When MgAl2O4 (spinel, Fd-3m) is measured, the static permittivity is 8.5. We ran PBEsol on MgAl2O4 in Cmcm and found that its static dielectric constant κ is 15. When tetragonal Cu4ZrS4 in I-42m, No. 121 (biaxial ε_∥ = -1.6%, (110) plane) is calculated with PBEsol, the static dielectric constant κ is 11. We ran PBEsol on cubic NaTaF6 in Fm-3m, No. 225 and found that its static dielectric constant κ is 4. When KTlSeS in Ima2 is calculated with r2SCAN, the static dielectric constant κ is 11. When oxide argyrodite Li6PO5Br is calculated with r2SCAN, the static dielectric constant κ is 9. When trigonal ordered Ba2BO3Br0.5Cl0.5 in P3m1, No. 156 is calculated with PBEsol, the static dielectric constant κ is 9. When Na2AuH5 in I4mm is calculated with PBEsol, the static dielectric constant κ is 8. When monoclinic Mg4GeSe4S in Cm, No. 8 is calculated with PBEsol, the static dielectric constant κ is 59. When CdGa2O4 in P-42m (+2.4% biaxial strain in the (001) plane, other dimensions held) is calculated with r2SCAN+D4, the static dielectric constant κ is 8. We ran PBEsol on triclinic ZnTaVO6 in P1, No. 1 and found that its static dielectric constant κ is 11. When AgCNS in R3m (+1% uniaxial strain along [1-100]) is calculated with r2SCAN, the static dielectric constant κ is 6. We ran r2SCAN+D4 on Na2CdBr4 in Cmmm and found that its static dielectric constant κ is 6.